Computed values

According to r2SCAN+rVV10, the Ba (110)/ZrC (001) interface has a work of separation of 1.15 J/m², a work of adhesion (at most twice the metal's surface energy) of 0.80 J/m², a contact angle of 0 degrees and a spacing of 2.78 Å. At the r2SCAN+rVV10 level, MgSc₂S₄ (110) [Fd3̄m]/LaAlO₃ (112̄0) [R3̄c] shows a work of separation of 1.30 J/m², a shortest distance across of 1.90 Å and an interface dipole of 0.66 eV.